Calculated properties

We ran r2SCAN+rVV10 on neutral Li in an interstitial position in tetragonal Ge2HfO8Zr [I-4] (24-atom simulation cell, with respect to the elemental phases) (remark: doubtful: it includes the strain energy of another functional's geometry) and found that its formation energy E_f is 1.29 eV. When a neutral C interstitial in Ta2NbC3 [I4/mmm] (30-atom cell, from the pure elements) is calculated with PET-OMat-S (machine-learned potential), the formation energy E_f is 5.29 eV.